Crystal; Case; Theory; Remark; Distance from the Sc atom to its nearest neighbour, F (charge 0) [Å]; Displacement of the Sc atom from the lattice site (charge 0) [Å]; Distance from the Sc atom to its nearest neighbour, F (charge -1) [Å]; Displacement of the Sc atom from the lattice site (charge -1) [Å]
α-aluminum fluoride; Sc substituting for Al; HSE06 hybrid DFT; this charge state isn't settled; 1.97; 0.00; 2.06; 0.00